Computed values

Within r2SCAN+SOC, a Hg-for-Au substitution (Hg<sub>Au</sub>) in LiAuP<sub>2</sub> (C2/m) (1/12 substitution) (remark: doubtful: it includes the strain energy of another functional's geometry) is found to have an energy of substitution of 0.66 eV.

The (010) surface of ScAgSe2 (P212121) (9.8 Å film) was studied in r²SCAN, where its E<sub>vac</sub> − E<sub>VBM</sub> equals 5.98 eV.

Within r²SCAN, In4N3As (P3m1) is found to have a theoretical bandgap of 0.00 eV.

Mn<sub>2</sub>Ti<sub>3</sub>O<sub>8</sub> (C2/m) was studied in GGA-PBEsol (remark: not the ground state), where its magnetic moment per atom equals 0.77 μB/atom.

Within GGA-PBEsol, Ir<sub>2</sub>Zn<sub>2</sub>B(100) surface (P4/mbm) (thickness t = 11.3 Å) is found to have a WF of 4.45 eV.

CsBeF<sub>3</sub>(001) surface (P2<sub>1</sub>2<sub>1</sub>2<sub>1</sub>) (thickness t = 12.9 Å) was studied in GGA-PBEsol, where its E<sub>surf</sub> equals 0.12 J/m^2.

Within LDA, HfTiSSe<sub>3</sub> (Pm) (remark: doubtful: it includes the strain energy of another functional's geometry) is found to have a formation energy per atom of -1.29 eV atom⁻¹.

Within GGA-PBEsol, neutral antisite In on the Ga sublattice (In<sub>Ga</sub>) (site 2 of 2) in InGa<sub>2</sub>P<sub>3</sub> (C2) (relative to the pure elements, supercell of 36 atoms) is found to have a defect formation energy of 0.49 eV.

Ag<sub>7</sub>In<sub>3</sub>(100) surface (C2/m) (thickness t = 21.9 Å) was studied in WC (remark: doubtful: it includes the strain energy of another functional's geometry), where its E<sub>surf</sub> equals 1.00 J/m^2.

A neutral vacant vanadium site (Va<sub>V</sub>) (site 1 of 2) in V<sub>2</sub>W (P6<sub>3</sub>/mmc) (36-atom simulation cell, V-rich chemical potentials) was studied in r2SCAN+D3(BJ), where its defect formation energy equals 2.27 eV.

Within GGA-PBEsol, CoNiSi<sub>2</sub>(001) surface (P2<sub>1</sub>) (thickness t = 13.3 Å) is found to have a D(E) averaged from about 0.2 eV below to about 0.2 eV above E<sub>F</sub> of 0.479 states/eV per atom.

LaScH2I4 (C2/m) was studied in r2SCAN+D3(BJ), where its direction-averaged hole mass m<sub>h</sub> (harmonic mean) equals 1.422 mₑ and its mixing energy relative to LaHI<sub>2</sub> and ScHI<sub>2</sub> in the P63/mmc structure equals 31.86 meV per atom.